Crystal, Symmetry, Case, Functional, Specific surface energy [J/m^2]
Mg7Pd2Ga2, C2/m, (001) surface, r2SCAN, 0.69
(011) Rb2HgSe2 surface, "Ibam, #72", -, r²SCAN+rVV10, 0.27